## ZrAuGa (space group No. 216)
HSE results
computed direct band gap: 1.01 eV
crystal density: 9.70 g/cc